Within SevenNet-l3i5 (machine-learned potential), Mn3CP [Cmcm] (remark: doubtful: it relaxed to a cell whose proportions differ from the given one's by over 8%) is found to have a G_Hill of 58.34 GPa, a Young's modulus (Voigt–Reuss–Hill average) of 160.0 GPa, a Poisson's ratio (Voigt–Reuss–Hill average) of 0.371, a polycrystalline longitudinal sound velocity of 6.500 km s⁻¹, a transverse elastic wave velocity in the polycrystal of 2.943 km s⁻¹ and an elastic Debye temperature θD of 454.9 K.